| Compound | Space group | Theory | Cell volume per atom [A^3/atom] |
|---|---|---|---|
| Mg2Ni3O8 | P63mc | r2SCAN+U | 9.7 |